Compound & Space group & System & Method & Remark & Result & experimental value \\
\hline
triclinic Ba2Sb3AsBi2 & P1 & - & PET-OMat-S (machine-learned potential) & - & polycrystalline shear wave velocity 1.155 km/s; θD from elastic constants 116.2 K & - \\
cubic CdSc3C & Pm-3m & - & MACE-MPA-0 (machine-learned potential) & - & ΔHf -0.5 eV atom⁻¹ & - \\
tetragonal MgY2Zn & P4/mmm & - & r²SCAN & - & resistivity ρ at 300 K 73 uOhm cm & - \\
Zn4BiTeSBr & I-4m2 & - & rev-vdW-DF2 & doubtful: it relaxed to a cell whose proportions differ from the given one's by over 8% & atomic volume 23 Å³/atom & - \\
trigonal BaBi2O6 & P-31m & - & PBEsol+D3(BJ) & - & calculated band gap 1.2 eV & optical gap 2.6 eV (diffuse reflectance) \\
tetragonal TiCu4Al3 & I4/mmm & - & MACE-MPA-0 (machine-learned potential) & - & lowest Γ-point phonon frequency excluding acoustic modes (imaginary reported as negative) 107.2 1/cm & - \\
hexagonal SrCaNI & P-6m2 & - & PET-OMat-S (machine-learned potential) & - & atomic volume 25 Å³/atom & - \\
tetragonal BaYSe2F & P4/mmm & (001)-plane biaxial strain: -3% & rev-vdW-DF2 & - & energy difference ΔE with respect to the unstrained lattice 24.95 meV/atom; average in-plane stress (tensile positive) -5.196 GPa & - \\
orthorhombic Y2Ir2In & Immm & (100)-plane biaxial strain: +3% & MS-PBEl & - & density of states within about 0.2 eV of the Fermi energy 0.698 states/eV per atom; energy difference ΔE with respect to the unstrained lattice 16.91 meV/atom; average in-plane stress (tensile positive) 3.916 GPa & - \\
rhombohedral HgZnSTe & R3m & - & Stillinger-Weber (force field) & - & lowest Γ-point phonon frequency excluding acoustic modes (imaginary reported as negative) 36.27 1/cm & - \\
Hf2Zr2P & P-3m1 & - & LDA & - & atomic volume 20 Å³/atom & - \\
trigonal LaMn2O6 & P-31m & - & r²SCAN & without LO-TO splitting & highest-frequency Γ mode without LO–TO splitting 699 1/cm & - \\
tetragonal Ga2Al4P3As3 & P-4m2 & - & PBEsol & - & lowest Γ-point phonon frequency excluding acoustic modes (imaginary reported as negative) 63.00 1/cm & - \\
orthorhombic YNaSSe & Cmmm & - & HSE06 & - & calculated band gap 2.6 eV & - \\
tetragonal Nb2Co & I4/mcm & (110)-plane biaxial strain: -3% & PET-OMAD-S (machine-learned potential) & - & atomic volume 15 Å³/atom & - \\
L21 NbRu2Al & - & - & WC & - & density of states within about 0.2 eV of the Fermi energy 0.079 states/eV per atom & - \\